First-principles data

According to r2SCAN, from the Fermi surface, BiSe (space group Fm-3m) has an average plasma frequency of 8.70 eV. According to DFT-r2SCAN, the RuIr₂ZnGa₂Ge₂ (103) surface (space group Pnna, no. 52) has a work function of 4.52 eV. At the r2SCAN+U level, Zn₁₀Ni₃O₁₆ (space group C2/m, no. 12) shows a mass density of 6.17 g cm⁻³ and a signed distance to the hull of all other phases (positive above) of 93 meV/atom. According to DFT-PBEsol, Tb2MgGe2H (space group P4/mbm) has a mass density of 7.56 g cm⁻³ and a DOS(EF) of 0.24 per eV per atom.